## Mg3CdTe4 (space group P-43m), interstitial C, an ordered alloy
HSE06 results
nearest-neighbour C–Te distance, charge state +3: 2.11 angstrom
nearest-neighbour C–Te distance, charge state +2: 2.08 angstrom
nearest-neighbour C–Mg distance, charge state +1: 2.05 angstrom
nearest-neighbour C–Te distance, charge state 0: 2.03 angstrom
nearest-neighbour C–Mg distance, charge state -1: 2.14 angstrom
nearest-neighbour C–Mg distance, charge state -2: 2.10 angstrom